First-principles data

HSE06 predicts that Sr4GaBi (C2/c) has a calculated band gap of 0.0 eV.
r²SCAN predicts that ScZr3Ti2 (P-62m) has a dNN(Zr–Ti) of 3.07 angstrom and a dNN(Sc–Zr) of 3.15 angstrom.
r²SCAN gives AsBiCo (P2₁/c, No. 14) a reflectance at 450 nm of 60 %, a reflectance at 550 nm of 58 %, a reflectance at 633 nm of 57 % and a reflectance at 650 nm of 57 %.
r²SCAN predicts that LaPd6Sn (P4/mmm) has an interband imaginary permittivity ε″ at 3 eV of 14 and an interband imaginary permittivity ε″ at 5 eV of 8.6.